CCSD(T)//ωB97X-D3(BJ) gives the gas-phase addition MoO2F2 + H2 → Mo(OH)2F2 (remark: not checked against measurements) a reaction enthalpy at 298 K of 83.8 kJ/mol.

transition-state theory on HSE06-D3(BJ)//r2SCAN+rVV10 predicts that the reaction O-H* + HfCl4 → O-HfCl3* + HCl at a full inhibitor layer of trimethoxy(propyl)silane (bound by Si(nPr)(OMe)3 + H* → SiC5H13O2* + CH4O; 2.8 per nm²) on amorphous SiO2 with 4.1 OH/nm² (surface cell area 1.45 nm², p = 10 Pa) (remark: not checked against measurements; an unconfirmed saddle; one patch of a glass that a learned potential made; the separated products may be too high; the slab has a lower form; with estimated vibrations) has a log10 of the net rate per site in s⁻¹, ignoring competing reactions (150 °C) of -3.6, a log10 of the net rate per site in s⁻¹, ignoring competing reactions (250 °C) of -3.1 and a log10 of the net rate per site in s⁻¹, ignoring competing reactions (350 °C) of -2.9.

r²SCAN gives an O atom (bonded to 3 In; 3.00 Å from the defect) (the lower in coupling of 2 such) at interstitial H (charge -1; as H on metal; nearest metals In at 1.8 Å, Ga at 2.7 Å, In at 2.9 Å, Ga at 3.3 Å and Ga at 3.7 Å) in amorphous oxide with a metal composition of In:Ga:Zn = 2:2:1 (remark: such values missed their lab check; a learned potential made the glass; usually not the lowest form at this charge; includes a lasting rearrangement of the glass) a quadrupole coupling C_Q of ¹⁷O of 3.79 MHz and a field-gradient asymmetry η of 0.58.

r2SCAN + T-matrix and Boltzmann transport predicts that Si-site Ca in 4H-SiC (1×10²⁰ defects per cm³ on Si k sites of the 4H polytype, +1 charge state, 3 unpaired electrons each, excluding scattering by free carriers, orientationally averaged) (remark: this method missed its lab check on dopants that give free carriers; the defect's scattering is probably a little low; leaves out scattering by the defect's spin or reorientation) has a lattice thermal conductivity at 300 K (free paths limited by boundaries to 20 nm) of 23.8 W/(m K), a lattice thermal conductivity at 300 K (free paths limited by boundaries to 100 nm) of 48.7 W/(m K) and a lattice thermal conductivity at 300 K (free paths limited by boundaries to 1000 nm) of 79.1 W/(m K).